Calculated properties

aqueous [RuO2(C2H3O2)(OH)(H2O)] (trigonal bipyramidal, triplet, ligand bound by 1 carboxyl O; ligand, in any protonation state: acetate) was studied in B3LYP-D4/C-PCM with no outer waters, where its max. harmonic vib. freq. equals 3763 cm^-1.

An O atom (bonded to 2 Ga and 1 Zn; 2.89 Å from the defect) at an O vacancy holding two H (charge +2; as one H on metal and a hydroxyl; the missing O was bonded to 2 Ga and 1 Zn; nearest metals Zn at 1.7 Å, Ga at 1.8 Å, Ga at 3.0 Å, Ga at 3.1 Å and Ga at 3.6 Å) in amorphous ternary oxide containing gallium and zinc in a mole ratio of 1 to 1 was studied in LAK on r²SCAN geometries (remark: such values missed their lab check; a learned potential made the glass; includes a lasting rearrangement of the glass), where its nuclear quadrupole coupling constant C_Q of ¹⁷O equals 5.26 MHz.

Within hybrid DFT (HSE06), a Re-on-Al substitution (ReAl) in wurtzite aluminum nitride [No. 186] (N↑ − N↓ equivalent to 1 μB at q = +1 and 0 μB at q = 0) is found to have an ε(+/0) − E_v of 3.21 eV and an E_c − ε(+/0) of 2.38 eV.

gaseous Co(SiCl3)(CO)3 (name: tricarbonyl(trichlorosilyl)cobalt) was studied in binary-encounter-Bethe (BEB) theory on G0W0 levels//ωB97X-D3(BJ) (remark: not checked against measurements), where its electron-impact ionization rate constant (Maxwellian EEDF, T_e = 2 eV) equals 5.3e-16 m³/s, its electron-impact ionization rate constant (Maxwellian EEDF, T_e = 3 eV) equals 4.2e-15 m³/s, its electron-impact ionization rate constant (Maxwellian EEDF, T_e = 5 eV) equals 2.8e-14 m³/s and its electron-impact ionization rate constant (Maxwellian EEDF, T_e = 10 eV) equals 1.6e-13 m³/s.

Within HISS + one-dimensional multiphonon theory with HSE06 coupling, P on C's site next to interstitial C in 4H-SiC [P63mc] (on the quasi-cubic site of C, net spin 1 μB at charge +2 and 0 μB at charge +1, in a metastable form at charge +1) (remark: the pair isn't bound at some charges; such values missed their lab check badly, and real capture can be far faster) is found to have a direct multiphonon-emission cross section for valence-band hole capture at 300 K, q = +1 of 1.3e-20 cm².

the reaction Si3H8* → SiH3SiHSiH3* + H* on Si-terminated IrSi(011) (axes b < a < c) precovered with 2.5 CH2CHCH2 per nm² (slab cell with a surface area of 1.57 nm²) was studied in r²SCAN+rVV10//rev-vdW-DF2 (remark: the same calculation in rev-vdW-DF2 missed its lab check on clean surfaces' barriers; the layer rearranges into a higher form than its reference, and a lower one may exist; it binds differently on the clean surface; the clean surface's value is doubtful), where its change in transition-state energy from the clean surface, with both energies relative to the gas equals 1.07 eV.

Within HISS, Cl_O in amorphous In-Zn oxide (In:Zn = 5:1) (remark: a learned potential made the glass; not checked against measurements; a lower hop is often missed; one hop doesn't show how mobile it is) is found to have a spread (standard deviation) across sites of the lowest one-hop diffusion barrier of Cl, charge +1 of 0.83 eV.

Within DFT (r2SCAN), N_O in amorphous Ga-Zn oxide (Ga:Zn = 1:2) (O site, originally CN = 3 with r(O–Ga) = 1.86, 1.88 Å and r(O–Zn) = 1.96 Å, E_C − E_F = 0, w.r.t. ½N2 and ½O2) (remark: a learned potential made the glass; not checked against measurements, and a related check on crystals missed; a single hole may be bound too weakly; one site in one model) is found to have an energy required to form the defect in charge state 0 of 4.35 eV.